DFT results

According to r²SCAN, Ti3SiC2(0001)/4H-SiC(0001) contact with Ga replacing Si at the interface (2D concentration of 3.05×10¹⁴ atoms per cm²) (remark: a lone dopant may differ; an idealized interface; this method failed its lab check on Si and Ge) has a Schottky barrier height change for electrons relative to the clean interface of 0.30 eV.

According to r²SCAN, Ge→P substitution at the NiGe(212)/Ge(001) junction interface (2D concentration of 0.78×10¹⁴ atoms per cm²) (remark: the Fermi level reaches a band edge; an idealized interface; this method failed its lab check) has a Schottky barrier height change for electrons relative to the clean interface of -0.01 eV.

According to HSE06, N in place of Ge at the interface of NiGe(010) on Ge(001) (1.55×10¹⁴ per cm²) (remark: another sort of site lies lower; a coarse k-mesh; an idealized interface; the same calculation in r2SCAN failed its lab check) has a Schottky barrier height change for electrons relative to the clean interface of 0.03 eV.

According to HSE06, Ge→In substitution at the NiGe(212)/Ge(001) junction interface (2D concentration of 1.55×10¹⁴ atoms per cm²) (remark: a coarse k-mesh; an idealized interface; the same calculation in r2SCAN failed its lab check) has a Schottky barrier height change for electrons relative to the clean interface of 0.04 eV.

According to r²SCAN, Te substituting for As at the Ag(110)/GaAs(110) interface (2D concentration of 0.73×10¹⁴ atoms per cm²) (remark: an idealized interface; this method failed its lab check on Si and Ge) has a Schottky barrier height change for electrons relative to the clean interface of -0.02 eV.

At the r²SCAN level, interfacial Se occupying an Ge-or-Si site in the PtSi(110)/Si0.5Ge0.5(111) contact (2D concentration of 1.25×10¹⁴ atoms per cm²) (remark: the Fermi level reaches a band edge; an idealized interface; this method failed its lab check) shows a Schottky barrier height change for electrons relative to the clean interface of -0.09 eV.

According to r²SCAN, Si→Sn substitution at the Ti5Si3(10-11)/Si(001) junction interface (2D concentration of 1.69×10¹⁴ atoms per cm²) (remark: another sort of site lies lower; an idealized interface; this method failed its lab check) has a Schottky barrier height change for electrons relative to the clean interface of -0.01 eV.

At the r²SCAN level, C_Si at the CoSi2(110)/Si(110) interface (2D concentration of 0.8×10¹⁴ atoms per cm²) (remark: another sort of site lies lower; an idealized interface; this method failed its lab check) shows a Schottky barrier height change for electrons relative to the clean interface of 0.01 eV.

According to r²SCAN, S in place of As at the interface of Pd(001) on GaAs(001) (1.56×10¹⁴ per cm²) (remark: an idealized interface; this method failed its lab check on Si and Ge) has a Schottky barrier height change for electrons relative to the clean interface of -0.18 eV.

According to r²SCAN, Te_Si at the TiN(001)/Si(001) interface (2D concentration of 0.67×10¹⁴ atoms per cm²) (remark: an idealized interface; this method failed its lab check) has a Schottky barrier height change for electrons relative to the clean interface of 0.02 eV.

According to r²SCAN, Zn in place of Ga at the interface of Pd(001) on GaN(0001) (0.71×10¹⁴ per cm²) (remark: an idealized interface; this method failed its lab check on Si and Ge) has a Schottky barrier height change for electrons relative to the clean interface of 0.05 eV.

According to r²SCAN, Pt in place of Ti at the interface of C54-TiSi2(311) on Si(111) (0.43×10¹⁴ per cm²) (remark: another sort of site lies lower; an idealized interface; this method failed its lab check) has a Schottky barrier height change for electrons relative to the clean interface of 0.01 eV.

At the HSE06 level, Si→As substitution at the TiSi(001)/Si(111) junction interface (2D concentration of 1.95×10¹⁴ atoms per cm²) (remark: an idealized interface; the same calculation in r2SCAN failed its lab check) shows a Schottky barrier height change for electrons relative to the clean interface of -0.12 eV.

According to HSE06, Mo-for-Ni substitution at the NiGe/Ge interface, NiGe(001) ∥ Ge(001) (2D concentration of 1.03×10¹⁴ atoms per cm²) (remark: the Fermi level reaches a band edge; a coarse k-mesh; an idealized interface; the same calculation in r2SCAN failed its lab check) has a Schottky barrier height change for electrons relative to the clean interface of -0.07 eV.

According to r²SCAN, C54-TiSi2(311)/Si(111) interface with interstitial H (2D concentration of 0.43×10¹⁴ atoms per cm²) (remark: an idealized interface; this method failed its lab check) has a Schottky barrier height change for electrons relative to the clean interface of -0.01 eV.

According to r²SCAN, As replacing Si at the interface between C49-TiSi2(010) and Si(001) (2D concentration of 0.84×10¹⁴ atoms per cm²) (remark: an idealized interface; this method failed its lab check) has a Schottky barrier height change for electrons relative to the clean interface of 0.05 eV.

At the r²SCAN level, S-for-Si substitution at the Al/Si interface, Al(001) on Si(001) (2D concentration of 0.42×10¹⁴ atoms per cm²) (remark: an idealized interface; this method failed its lab check) shows a Schottky barrier height change for electrons relative to the clean interface of -0.07 eV.

At the r²SCAN level, Si→Sb substitution at the IrSi(001)/Si(111) junction interface (2D concentration of 0.65×10¹⁴ atoms per cm²) (remark: an idealized interface; this method failed its lab check) shows a Schottky barrier height change for electrons relative to the clean interface of -0.24 eV.

At the r²SCAN level, Si in place of Ga at the interface of Pd(001) on GaAs(001) (0.78×10¹⁴ per cm²) (remark: an idealized interface; this method failed its lab check on Si and Ge) shows a Schottky barrier height change for electrons relative to the clean interface of -0.04 eV.

According to HSE06, Si→P substitution at the HfSi2(010)/Si(001) junction interface (2D concentration of 1.69×10¹⁴ atoms per cm²) (remark: an idealized interface; the same calculation in r2SCAN failed its lab check) has a Schottky barrier height change for electrons relative to the clean interface of -0.07 eV.

At the HSE06 level, B in place of Ge or Si at the interface of NiSi0.5Ge0.5(10-1) on Si0.5Ge0.5(111) (1.88×10¹⁴ per cm²) (remark: the Fermi level reaches a band edge; an idealized interface; the same calculation in r2SCAN failed its lab check) shows a Schottky barrier height change for electrons relative to the clean interface of 0.48 eV.

At the HSE06 level, As in place of Si at the interface of Ti5Si3(0001) on Si(111) (1.95×10¹⁴ per cm²) (remark: another sort of site lies lower; an idealized interface; the same calculation in r2SCAN failed its lab check) shows a Schottky barrier height change for electrons relative to the clean interface of -0.03 eV.

According to HSE06, Sn in place of Ga at the interface of Pt(001) on GaAs(001) (1.56×10¹⁴ per cm²) (remark: a coarse k-mesh; a lone dopant may differ; an idealized interface; the same calculation in r2SCAN failed its lab check on Si and Ge) has a Schottky barrier height change for electrons relative to the clean interface of 0.18 eV.

According to HSE06, Co_Ni substitutional defect at the interface between NiGe(101) and Ge(111) (2D concentration of 1.79×10¹⁴ atoms per cm²) (remark: a coarse k-mesh; an idealized interface; the same calculation in r2SCAN failed its lab check) has a Schottky barrier height change for electrons relative to the clean interface of 0.03 eV.